r²SCAN gives the (101) face of Zn3Pt4Mn (I4/mmm, No. 139) (Zn-terminated, with Pt, Zn, Pt and Mn beneath) an electron work function of 4.58 eV. r²SCAN predicts that the (001) face of NiHoGe2 (Cmcm, No. 63) (NiHoGe2-terminated, with NiHoGe2 beneath) has an electron work function of 4.15 eV. r²SCAN predicts that the (101) face of AlMnCu2Se4 (I-4, No. 82) (terminated by a half layer of Cu, with Se and Mn beneath) has an electron work function of 5.46 eV. r²SCAN predicts that the (001) face of IrRh3Sr2Sb4 (P-4m2, No. 115) (Sb-terminated, with RhIr beneath) has an electron work function of 4.39 eV. r²SCAN predicts that the (100) face of InNi4Sr2Sb3 (P-4m2, No. 115) (SrNi2InSb-terminated, with SrNi2Sb2 beneath) has an electron work function of 3.87 eV. r²SCAN gives the (11-20) face of EuBN2 (R-3c, No. 167) (N-terminated, with 2 Eu beneath) an electron work function of 2.77 eV. r²SCAN gives the (100) face of Sm-123 (Cu3SmBa2O7) (Ba2SmO2-terminated, with Cu3O5 beneath) an electron work function of 1.42 eV. r²SCAN predicts that the (10-11) face of Chevrel-phase Mo6KS8 (S-terminated, with MoS beneath) has an electron work function of 5.48 eV. r²SCAN gives the (001) face of Mg2B24C (P-4n2, No. 118) (terminated by 2 B, with 10 B beneath) an electron work function of 5.01 eV. r²SCAN gives the (10-11) surface of Nb2PtGa3 (P63/mmc) (ending in half a plane of Pt over 2 Ga) an electron work function of 4.39 eV. r²SCAN predicts that the (111) face of CsCl-type MgLa (Mg-terminated, with La beneath) has an electron work function of 3.34 eV. r2SCAN+rVV10 predicts that the (011) face of SnBa2Te5 (Pnma, No. 62) (terminated by 0.5 Te (out of 2 Te), with Ba, 1.5 Te (out of 2 Te) and Te beneath) has an electron work function of 3.86 eV.